Task: estimate the r2SCAN+rVV10 result for a surface Mo atom (bonded to 2 O and 10 Mo, and to O and C of the adsorbate; 1.1 Å below the adsorbate-free surface's top heavy atom) beside reacted tricarbonyl(2,3-dimethylbutadiene)ruthenium (split into C8H10O2Ru (on Mo and O) and CO (on Mo)) on Mo(110), with half a layer of O in threefold hollows (2×1) (coverage 0.89 per nm²) (remark: other products may be lower).
Answer: minimum bond distance r_min(Mo–O) 2.05 angstrom, longest Mo–O bond length 2.07 angstrom, shortest Mo–Mo bond length 2.62 angstrom, upper end of the Mo–Mo bond-length range 3.20 angstrom, Mo–O bond length to the adsorbate 2.27 angstrom and Mo–C bond length to the adsorbate 2.55 angstrom